Simulation summary

According to transition-state theory on HSE06-D3(BJ)//r²SCAN+rVV10, the reaction O-[C3H9Si]* + Ru(EtCp)2 → O-Ru(EtCp)* + [C3H9Si]EtCp (Ru(EtCp)2 = bis(ethylcyclopentadienyl)ruthenium) at a full inhibitor layer of (diethylamino)trimethylsilane (bound by SiMe3(NEt2) + H* → SiC3H9* + C4H11N; 2.8 per nm²), less one molecule per cell, on amorphous SiO2 with 4.1 OH/nm² (1.45 nm² surface unit cell, gas-phase pressure of 10 Pa) (remark: not checked against measurements; a higher saddle may lie on the way; from a constrained structure, not a true saddle; one patch of a glass that a learned potential made; the slab has a lower form; with estimated vibrations) has a log10 of the rate constant of the reaction from the adsorbed state in s⁻¹ (250 °C) of -30.2.
At the transition-state theory on HSE06-D3(BJ)//r²SCAN+rVV10 level, the reaction O-H* + Hf(MeCp)2Me(OMe) → O-Hf(MeCp)2Me* + MeOH (Hf(MeCp)2Me(OMe) = methoxo(methyl)bis(methylcyclopentadienyl)hafnium) on β-Si3N4(0001) with 6.0 OH and 6.0 NH per nm² (1.50 nm² cell, gas at 10 Pa) (remark: r2SCAN+rVV10 missed its lab check on sticking probabilities; the slab has a lower form) shows a log10 of the rate constant of the reaction from the adsorbed state in s⁻¹ (250 °C) of 3.4.